crystal	symmetry	system	method	result	measured
Sn2Al2AgLiSe8	Imm2, No. 44	under uniaxial strain of +1% in the [001] direction	GW (G0W0 from PBEsol)	optical absorption threshold at 10 per micron 2.692 eV; reflectance R at λ = 589 nm 24.58 %; n at 589 nm 2.920; k at 589 nm 0.347; n at 193 nm 2.090; k at 193 nm 2.301	-
PbN3Cl	P21/m	-	MS1	optical absorption threshold at 10 per micron 3.195 eV; reflectance R at λ = 589 nm 18.65 %; n at 589 nm 2.520; k at 589 nm 0.000; n at 193 nm 1.753; k at 193 nm 1.642	-
AgH2OCl	Pmma, No. 51	-1% biaxial strain parallel to (001)	r2SCAN meta-GGA	optical absorption threshold at 10 per micron 4.410 eV; reflectance R at λ = 589 nm 9.271 %; n at 589 nm 1.876; k at 589 nm 0.002; n at 193 nm 1.971; k at 193 nm 0.560	-
Mg2Ge5ZnO8	P4mm	at 0.5 GPa	r²SCAN+rVV10	optical absorption threshold at 10 per micron 3.022 eV; reflectance R at λ = 589 nm 21.08 %; n at 589 nm 2.690; k at 589 nm 0.129; n at 193 nm 1.700; k at 193 nm 1.219	-
HgBrI	Cmc21, No. 36	at 2 GPa	HSE06+D3	optical absorption threshold at 10 per micron 3.630 eV; reflectance R at λ = 589 nm 16.07 %; n at 589 nm 2.338; k at 589 nm 0.000; n at 193 nm 2.301; k at 193 nm 1.692	-
Zn5HgTe6	P1	-	AK13	optical absorption threshold at 10 per micron 1.901 eV; reflectance R at λ = 589 nm 39.65 %; n at 589 nm 4.172; k at 589 nm 0.949; n at 193 nm 1.436; k at 193 nm 2.173	-
AlAgGeS4	I-4, No. 82	under uniaxial strain of +2% in the [001] direction	DFT-LDA	optical absorption threshold at 10 per micron 2.358 eV; reflectance R at λ = 589 nm 27.66 %; n at 589 nm 3.217; k at 589 nm 0.068; n at 193 nm 2.317; k at 193 nm 1.829	-
Cu2Na2Rb2SbP	Pm, No. 6	-	MVS	optical absorption threshold at 10 per micron 1.810 eV; reflectance R at λ = 589 nm 23.44 %; n at 589 nm 2.781; k at 589 nm 0.483; n at 193 nm 1.325; k at 193 nm 1.655	-
AlInIr2Ti2Mg2	P-4m2, No. 115	-1% biaxial strain parallel to (001)	DFT (PBEsol)	optical absorption threshold at 10 per micron 1.347 eV; reflectance R at λ = 589 nm 61.52 %; n at 589 nm 4.800; k at 589 nm 4.033; n at 193 nm 1.810; k at 193 nm 2.353	-
Sn3CdPb2S6	C2/m, No. 12	-	r²SCAN-L	optical absorption threshold at 10 per micron 1.527 eV; reflectance R at λ = 589 nm 48.24 %; n at 589 nm 4.754; k at 589 nm 1.905; n at 193 nm 1.054; k at 193 nm 1.675	-
AlLaBi2O6	R3, No. 146	-	DD-RSH-CAM	optical absorption threshold at 10 per micron 4.785 eV; reflectance R at λ = 589 nm 14.87 %; n at 589 nm 2.255; k at 589 nm 0.000; n at 193 nm 2.885; k at 193 nm 1.172	-
InS	Pnnm	-	mBJ	optical absorption threshold at 10 per micron 2.651 eV; reflectance R at λ = 589 nm 24.56 %; n at 589 nm 2.965; n at 193 nm 1.820; k at 193 nm 1.802	-
cubic KCdF3	Pm-3m	-	evGW0@r²SCAN	optical absorption threshold at 10 per micron 8.924 eV; reflectance R at λ = 589 nm 2.597 %; n at 589 nm 1.384; k at 589 nm 0.000; n at 193 nm 1.456; k at 193 nm 0.000	KCdF3 (Pnma): refractive index = 1.46 (at 589 nm)
BiInSb2S3Te3	Pm, No. 6	-	PBE0	optical absorption threshold at 10 per micron 1.750 eV; reflectance R at λ = 589 nm 51.65 %; n at 589 nm 5.656; k at 589 nm 1.577; n at 193 nm 1.020; k at 193 nm 1.853	-
Mg2AsN3	Cmc21, No. 36	-	DD-r²SCANH	optical absorption threshold at 10 per micron 6.007 eV; reflectance R at λ = 589 nm 11.34 %; n at 589 nm 2.015; k at 589 nm 0.000; n at 193 nm 2.703; k at 193 nm 0.296	-
BaLu2PdO5	P4/mbm	on the lattice of BaLa2PdO5	Hartree-Fock	optical absorption threshold at 10 per micron 13.72 eV; reflectance R at λ = 589 nm 5.929 %; n at 589 nm 1.644; k at 589 nm 0.000; n at 193 nm 1.697; k at 193 nm 0.000	-